Calculated properties

W$_{7}$Nb (C2/m, #12) / PET-OMat-S (machine-learned potential) / volume: 16 Å³ per atom
ZnIn$_{2}$SiO$_{6}$ (I4/m, #87) / DFT (LDA) / volume: 10 Å³ per atom
ordered Hf$_{0.5}$Zr$_{0.5}$N (C2/m, #12) / DFT (PBE) / volume: 12 Å³ per atom
cubic ruthenium tetroxide, +1.2% biaxial strain in the (111) plane / rev-vdW-DF2 / volume: 16 Å³ per atom
ordered Zr$_{0.5}$Ti$_{0.5}$As (P$\bar{6}$m2, #187), P-6m2 order with 9% unlike pairs / BLYP / volume: 20 Å³ per atom
germanium antimonide (Fm$\bar{3}$m, #225), +2% biaxial strain in the (001) plane / DFT (PBE) / volume: 26 Å³ per atom
Ca$_{2}$AsH (P$\bar{6}$m2, #187), at 6 GPa / MACE-MPA-0 (machine-learned potential) / volume: 25 Å³ per atom
MgSc$_{2}$C$_{2}$ (P$\bar{6}$m2, #187) / DFT (PBE) / volume: 16 Å³ per atom